First-principles data

Formula & Space group & Case & Functional & Lowest optical phonon at the zone centre (negative if imaginary) [cm⁻¹] \\
\hline
NbAuAl$_2$ & P4/mmm & biaxial ε$_∥$ = -2%, (100) plane & DFT-PBEsol & 97.77 \\
Zr2PtSi2 & Immm & - & SevenNet-0 (machine-learned potential) & 88.69 \\